{"compound": "cubic SrTiO3", "experiment": "density 5.13 g/cm³ (isometric, single crystal)", "method": "r²SCAN", "ρ_calc [g/cm^3]": 5.11, "E_hull (compound itself excluded from the hull) [meV per atom]": -46, "cohesive energy [eV per atom]": 6.45}
{"compound": "NaBaB3O6", "space_group": "C2221", "method": "r²SCAN", "ρ_calc [g/cm^3]": 3.29, "E_hull (compound itself excluded from the hull) [meV per atom]": 48, "cohesive energy [eV per atom]": 6.21}
{"compound": "Ni6OsPt8Zn", "space_group": "I4/mmm", "method": "r²SCAN", "ρ_calc [g/cm^3]": 16.73, "E_hull (compound itself excluded from the hull) [meV per atom]": 53, "cohesive energy [eV per atom]": 5.32, "total density of states (TDOS) at EF [per eV per atom]": 0.82}
{"compound": "ordered Mg0.5Zn0.5O", "space_group": "P4/mmm", "method": "r²SCAN", "ρ_calc [g/cm^3]": 5.31, "E_hull (compound itself excluded from the hull) [meV per atom]": 47, "cohesive energy [eV per atom]": 4.47}
{"compound": "TmTa2Pt15Sn2", "space_group": "R-3m", "method": "r²SCAN", "ρ_calc [g/cm^3]": 19.06, "E_hull (compound itself excluded from the hull) [meV per atom]": 32, "total density of states (TDOS) at EF [per eV per atom]": 0.34}
{"compound": "NaNi7Mo8O32", "space_group": "P1", "method": "r²SCAN", "ρ_calc [g/cm^3]": 5.56, "E_hull (compound itself excluded from the hull) [meV per atom]": 21, "cohesive energy [eV per atom]": 5.37}
{"compound": "Ta16Ni47", "space_group": "I4/mmm", "system": "no spin", "method": "r²SCAN", "ρ_calc [g/cm^3]": 12.28, "cohesive energy [eV per atom]": 5.81, "total density of states (TDOS) at EF [per eV per atom]": 0.377}
{"compound": "ordered MnO3I0.0625Cl0.9375", "space_group": "Pm", "method": "HSE06+D3", "ρ_calc [g/cm^3]": 2.68}
{"compound": "KBiO(SO4)", "space_group": "P-1", "method": "r²SCAN", "ρ_calc [g/cm^3]": 4.65, "E_hull (compound itself excluded from the hull) [meV per atom]": 55, "cohesive energy [eV per atom]": 4.18}
{"compound": "SrLa3Cu2N4", "space_group": "Amm2", "method": "r²SCAN", "ρ_calc [g/cm^3]": 6.51, "E_hull (compound itself excluded from the hull) [meV per atom]": 18, "cohesive energy [eV per atom]": 5.12, "total density of states (TDOS) at EF [per eV per atom]": 0.21}
{"compound": "K6Pt2Au(HSO3)(SO3)3Cl4", "space_group": "P1", "method": "r²SCAN", "ρ_calc [g/cm^3]": 3.76, "E_hull (compound itself excluded from the hull) [meV per atom]": 105, "cohesive energy [eV per atom]": 3.95}
{"compound": "LiRuAlSi", "space_group": "F-43m", "method": "r²SCAN", "ρ_calc [g/cm^3]": 5.32, "cohesive energy [eV per atom]": 4.47, "total density of states (TDOS) at EF [per eV per atom]": 0.607}
{"compound": "Sr2GaTaO6", "space_group": "I4/m", "method": "r²SCAN", "ρ_calc [g/cm^3]": 7.07, "cohesive energy [eV per atom]": 6.19}
{"compound": "Li3Sb(OH)6Cl2", "space_group": "R-3m", "method": "r2SCAN+rVV10", "ρ_calc [g/cm^3]": 2.79, "E_hull (compound itself excluded from the hull) [meV per atom]": 29, "cohesive energy [eV per atom]": 3.82}
{"compound": "Zr36Au17C18S", "space_group": "P-6m2", "method": "r²SCAN", "ρ_calc [g/cm^3]": 9.37, "E_hull (compound itself excluded from the hull) [meV per atom]": 83, "cohesive energy [eV per atom]": 6.39, "total density of states (TDOS) at EF [per eV per atom]": 0.70}
{"compound": "Mg3(SO4)2(SeO4)", "space_group": "I41/amd", "method": "HSEsol", "ρ_calc [g/cm^3]": 3.62, "E_hull (compound itself excluded from the hull) [meV per atom]": 83}